wurtzite ZnO(10-10) with 4.5 H/nm² adsorbed on the bare surface, 1.34 nm² cell by r2SCAN+rVV10 (remark: from a provisional projection) → ICOHP_avg,before of retained O–Zn back bonds for surface O that ends up bonded to 1 added H -2.56 eV, ICOHP_avg,after of retained O–Zn back bonds for surface O coordinated by 1 added H -1.57 eV